Computed values

With r²SCAN, we obtain for Zn3Mg2S2SeTe2 (No. 8) a low-frequency dielectric constant of 8.8.
Calculations on Al3Ga2In2P7 (No. 160) with GGA-PBEsol (remark: doubtful) yield a low-frequency dielectric constant of 12.1.
Calculations on ZnHg2Be3S6 (No. 156) (biaxially strained by -2.4% in the (0001) plane) with sX-LDA yield a computed band-gap energy of 0.61 eV.
With r²SCAN-L, we obtain for TaHf2CN2 (No. 139) a computed band-gap energy of 0.00 eV.
With PET-OMat-S (machine-learned potential), we obtain for Fe3CrZr2 (No. 166) (remark: not the ground state) a Hill-averaged shear modulus GH of 47.46 GPa, a Hill-averaged Young's modulus of 125.2 GPa, an elastic tensor component C11 of 210.3 GPa, an elastic tensor component C12 of 83.01 GPa, an elastic tensor component C13 of 81.12 GPa and an elastic tensor component C33 of 144.8 GPa.
Calculations on TaCu2In (Fm-3m) with r²SCAN+SOC yield an electronic density of states near the Fermi level (within about 0.2 eV) of 0.433 states/eV per atom and a ⟨vF⟩ of 3.562 10⁵ m/s.
With HSE, we obtain for Ga2Sr3As4 (No. 12) an electronic density of states near the Fermi level (within about 0.2 eV) of 0.036 states/eV per atom.
With r²SCAN, we obtain for Al3Sc2Ge (No. 166) an a of 5.310 Å, a c lattice constant of 12.98 Å, a volumetric mass density of 3.826 g cm⁻³ and a ⟨dNN⟩ of 2.799 Å.
With r²SCAN+D3(BJ), we obtain for TeAsCl (No. 186) (ε_[1-100] = +2.4%, uniaxial) a strain energy of 3.163 meV atom⁻¹ and a uniaxial stress σ (positive in tension) of 1.569 GPa.
With DFT-LDA, we obtain for Mg5S4Te (No. 82) an effective mass of electrons of 0.21 m_e.
With SevenNet-0 (machine-learned potential), we obtain for Ba3B2Sn3O12 (No. 189) a minimum optical phonon frequency ω_min at the Γ point (imaginary modes negative) of 47.53 cm^-1.
With GGA-PBEsol, we obtain for Hf2MnPd (Fm-3m) a bulk modulus of 175 GPa.